Simulation summary

AM05 run on LiAg2SbSe4 (space group No. 111) finished: volume per atom = 33 Å3/atom
PET-MAD-S 1.6 (machine-learned potential) run on Cd4SSe2Te (space group No. 160) finished: compression modulus = 47 GPa
HSE06 hybrid DFT run on A15 Cr3Rh (space group Pm-3n) finished: volume per atom = 12 Å3/atom
SCAN run on AuSbSe (space group C2/m) finished: average DOS within approximately ±0.2 eV of the Fermi level = 0.207 states/eV per atom
DD-r2SCANH run on aluminum titanium oxide Al2Ti2O7 (space group No. 12) finished: calculated VBM–CBM gap = 5.7 eV
DFT (PBEsol) run on Ag-In compound AgIn5 (space group No. 123) finished: volume per atom = 24 Å3/atom
PBEsol+DMFT run on silver copper fluoride Ag2CuF4 (space group No. 64), (001) plane strained biaxially by +1% finished: maximum PM-phase persistent d-shell moment = 0.938 μ_B, largest equal-time local magnetic moment of any d shell = 0.980 μ_B
PET-OMAD-S+D3(BJ) (machine-learned potential) run on BiSbS4 (space group No. 2) finished: volume per atom = 21 Å3/atom
PET-OMat-S (machine-learned potential) run on iron silicide FeSi5 (space group No. 140) finished: volume per atom = 13 Å3/atom
r2SCAN meta-GGA run on Hg2Mn3Se4Te (space group No. 44) finished: formation energy from the elements = -0.6 eV atom⁻¹
HSE06 hybrid DFT run on cesium magnesium lead phosphide Cs2MgPbP2 (space group No. 115), keeping the Cs2MgCdP2 lattice finished: calculated VBM–CBM gap = 0.0 eV
HSE06 hybrid DFT run on Ga4Al3N3Sb4 (space group No. 160) finished: calculated VBM–CBM gap = 0.0 eV
r2SCAN meta-GGA run on weberite-type Ag2Te2O7, (001) plane strained biaxially by -0.75% finished: volume per atom = 13 Å3/atom
r2SCAN meta-GGA run on lanthanum vanadite (space group No. 74), keeping the LaCrO3 lattice finished: average DOS within approximately ±0.2 eV of the Fermi level = 0.159 states/eV per atom, maximum spin magnetic moment on a single atom = 1.465 μ_B [experiment: unstrained LaVO3 (phase not stated): ordered moment 1.31 μB (for V, 4.2 K)]
r2SCAN meta-GGA run on aluminum indium bismuth selenide AlInBi4Se8 (space group No. 10), +1% uniaxial strain parallel to [100] finished: volume per atom = 28 Å3/atom
r2SCAN+D3(BJ) run on niobium tungsten molybdenum selenide NbWMoSe6 (space group No. 8), (010) plane strained biaxially by -2% finished: a = 12.64 Å, b lattice parameter = 3.388 Å, lattice parameter c = 9.865 Å, density = 7.751 g/cm^3, mean nearest-neighbor separation = 2.524 Å, minimum distance from Mo to its nearest neighbors = 2.526 Å
DFT (PBEsol) run on chalcopyrite copper gallium diselenide, [110]–[001] shear strain: +1.2% finished: energy relative to the unstrained structure = 0.399 meV/atom, shearing stress (τ) = 0.493 GPa
HISS run on ordered Al4.5In1.5N (space group No. 164) finished: volume per atom = 17 Å3/atom
DFT (PBEsol) run on dhcp cobalt, nonmagnetic calculation finished: average DOS within approximately ±0.4 eV of the Fermi level = 2.303 states/eV per atom, energy difference ΔE relative to the calculation started from ferromagnetic (FM) order = 152.5 meV per Co atom
r2SCAN meta-GGA run on indium gallium aluminum nitride InGa3Al2N6 (space group No. 21) finished: volume per atom = 12 Å3/atom
DFT-LDA run on Mg-Ir-Li compound MgIrLi2 (space group No. 123) finished: frequency of the lowest Γ-point optical mode (negative values denote imaginary frequencies) = 176.5 cm-1
PET-OMat-S (machine-learned potential) run on Ag-Zn-Ga compound Ag2Zn3Ga3 (space group No. 155) finished: c44 = 21.23 GPa, isotropic Poisson ratio (VRH) = 0.389, polycrystalline longitudinal elastic wave velocity vl = 3.411 km s⁻¹, polycrystalline transverse sound velocity = 1.454 km s⁻¹, ΘD (elastic) = 190.4 K
r2SCAN meta-GGA run on V3AlN (space group Cmcm) finished: volume per atom = 12 Å3/atom
PET-OMat-S (machine-learned potential) run on Mo4CrW5Co2 (space group C2/m) finished: volume per atom = 15 Å3/atom